Calculated properties

r²SCAN+rVV10 predicts that one Na atom on free-standing pristine monolayer 1H-MoS2 (remark: this method missed its lab check) has an adsorption energy at the most stable site, relative to the isolated atom (positive = bound) of 1.50 eV, an ETS − E_free atom for penetration through the sheet of 6.63 eV, a relative energy of the deepest site (zero: Na atom in its bulk) of -0.36 eV and a saddle-point energy for Na permeation through the sheet, relative to bulk Na of 7.76 eV.

r²SCAN+rVV10 predicts that one Al atom on free-standing monolayer 1H-MoS2 with one S vacancy in the top face, under 4% biaxial tensile strain (remark: this method missed its lab check) has an adsorption energy at the most stable site, relative to the isolated atom (positive = bound) of 3.61 eV, an ETS − E_free atom for penetration through the sheet of -1.16 eV, a relative energy of the deepest site (zero: Al atom in its bulk) of 0.13 eV, a saddle-point energy for Al permeation through the sheet, relative to bulk Al of 2.57 eV, an energy at the most stable site relative to an adatom on the pristine sheet of -1.42 eV and an energy at the top of the pass-through path measured from the adatom state on the pristine monolayer of 1.03 eV.

HSE06+rVV10 on r²SCAN+rVV10 geometries predicts that single Ta atom on unsupported 1H-phase WS2 monolayer with one substitutional O at an upper-face S site (remark: the same calculation in r2SCAN+rVV10 missed its lab check; a lower state that displaces an atom of the sheet isn't counted) has an adsorption energy at the most stable site, relative to the isolated atom (positive = bound) of 3.51 eV and an energy at the most stable site relative to an adatom on the pristine sheet of -1.35 eV.

rev-vdW-DF2 on r²SCAN+rVV10 geometries gives one Ni atom on free-standing monolayer 1H-MoS2 with a vacancy of one Mo and three of its S neighbours (cut from the upper face) (remark: the same calculation in r2SCAN+rVV10 missed its lab check) an adsorption energy at the most stable site, relative to the isolated atom (positive = bound) of 5.41 eV and an energy at the most stable site relative to an adatom on the pristine sheet of -1.99 eV.

HSE06+rVV10 on r²SCAN+rVV10 geometries gives one Al atom on a perfect, vacancy-free 1H-MoSe2 ML sheet (freestanding) (remark: the same calculation in r2SCAN+rVV10 missed its lab check) an adsorption energy at the most stable site, relative to the isolated atom (positive = bound) of 1.48 eV and an ETS − E_free atom for penetration through the sheet of 0.27 eV.

RPBE on rescaled r²SCAN geometries predicts that the Mn-Mn pair (Mn on Co's site) in Co [Fm-3m] (108-site supercell, 4.98 Å apart, on lattice sites 4.97 Å apart, sharing 1 host neighbour, parallel moments) (remark: the same calculation in r2SCAN missed its lab check on indium's pairs in Cu and Ag) has a pair binding energy (positive when binding is favorable) of -0.011 eV.

r²SCAN+rVV10 gives single Au atom on Se-deficient freestanding monolayer 1T-PtSe2, with a closest pair of Se atoms removed from the top and bottom surfaces (remark: this method missed its lab check) an adsorption energy at the most stable site, relative to the isolated atom (positive = bound) of 4.11 eV, an ETS − E_free atom for penetration through the sheet of -2.17 eV, a relative energy of the deepest site (zero: Au atom in its bulk) of -0.29 eV, a saddle-point energy for Au permeation through the sheet, relative to bulk Au of 1.64 eV, an energy at the most stable site relative to an adatom on the pristine sheet of -2.57 eV and an energy at the top of the pass-through path measured from the adatom state on the pristine monolayer of -0.64 eV.

r²SCAN+rVV10 gives single Pd atom on unsupported 1H-phase MoS2 monolayer with one substitutional O at an upper-face S site (remark: this method missed its lab check) an adsorption energy at the most stable site, relative to the isolated atom (positive = bound) of 2.66 eV, a relative energy of the deepest site (zero: Pd atom in its bulk) of 1.78 eV and an energy at the most stable site relative to an adatom on the pristine sheet of -0.01 eV.

rev-vdW-DF2 on r²SCAN+rVV10 geometries gives one Sb atom on defect-free freestanding single-layer 1T-HfSe2 (remark: the same calculation in r2SCAN+rVV10 missed its lab check; may not be converged) an adsorption energy at the most stable site, relative to the isolated atom (positive = bound) of 0.79 eV and an ETS − E_free atom for penetration through the sheet of 1.57 eV.

r²SCAN+rVV10 gives one Pt atom on free-standing monolayer 1T-SnS2 with two S vacancies, one in each face and as close as they can be (remark: this method missed its lab check) an adsorption energy at the most stable site, relative to the isolated atom (positive = bound) of 6.61 eV, an ETS − E_free atom for penetration through the sheet of -4.73 eV, a relative energy of the deepest site (zero: Pt atom in its bulk) of -0.50 eV, a saddle-point energy for Pt permeation through the sheet, relative to bulk Pt of 1.38 eV, an energy at the most stable site relative to an adatom on the pristine sheet of -1.64 eV and an energy at the top of the pass-through path measured from the adatom state on the pristine monolayer of 0.24 eV.

rev-vdW-DF2 on r²SCAN+rVV10 geometries predicts that single Ag atom on freestanding 1H-MoSe2 monolayer with two adjacent Se column vacancies (four Se atoms missing) (remark: the same calculation in r2SCAN+rVV10 missed its lab check) has an adsorption energy at the most stable site, relative to the isolated atom (positive = bound) of 2.42 eV, an ETS − E_free atom for penetration through the sheet of -0.93 eV, an energy at the most stable site relative to an adatom on the pristine sheet of -1.73 eV and an energy at the top of the pass-through path measured from the adatom state on the pristine monolayer of -0.24 eV.

RPBE on rev-vdW-DF2 geometries gives lone titanium atom on a free-standing one-layer 1H-TaS2 membrane with one missing S atom in the top face (remark: the same calculation in r2SCAN+rVV10 missed its lab check) an adsorption energy at the most stable site, relative to the isolated atom (positive = bound) of 5.07 eV, an ETS − E_free atom for penetration through the sheet of -2.85 eV, an energy at the most stable site relative to an adatom on the pristine sheet of 0.72 eV and an energy at the top of the pass-through path measured from the adatom state on the pristine monolayer of 2.94 eV.

HSE06+rVV10 on r²SCAN+rVV10 geometries predicts that single Pd atom on suspended h-BN monolayer with a tetravacancy centred on one N whose 6 edge atoms are each terminated by one H (remark: the same calculation in r2SCAN+rVV10 missed its lab check) has an adsorption energy at the most stable site, relative to the isolated atom (positive = bound) of 1.01 eV, an ETS − E_free atom for penetration through the sheet of -0.38 eV, an energy at the most stable site relative to an adatom on the pristine sheet of -0.02 eV and an energy at the top of the pass-through path measured from the adatom state on the pristine monolayer of 0.61 eV.

r²SCAN+rVV10 predicts that single Ni atom on unsupported 1H-phase MoSe2 monolayer with one substitutional O at an upper-face Se site (remark: this method missed its lab check) has an adsorption energy at the most stable site, relative to the isolated atom (positive = bound) of 2.85 eV, a relative energy of the deepest site (zero: Ni atom in its bulk) of 2.00 eV and an energy at the most stable site relative to an adatom on the pristine sheet of -0.01 eV.

rev-vdW-DF2 on r²SCAN+rVV10 geometries gives one Ti atom on free-standing pristine monolayer GaS (remark: the same calculation in r2SCAN+rVV10 missed its lab check; a lower state that displaces an atom of the sheet isn't counted) an adsorption energy at the most stable site, relative to the isolated atom (positive = bound) of 2.54 eV.

HSE06+rVV10 on r²SCAN+rVV10 geometries predicts that one Rh atom on free-standing monolayer 1H-MoSe2 with O in place of one Se of the upper face (remark: the same calculation in r2SCAN+rVV10 missed its lab check) has an adsorption energy at the most stable site, relative to the isolated atom (positive = bound) of 2.42 eV, an ETS − E_free atom for penetration through the sheet of -0.67 eV, an energy at the most stable site relative to an adatom on the pristine sheet of 0.00 eV and an energy at the top of the pass-through path measured from the adatom state on the pristine monolayer of 1.75 eV.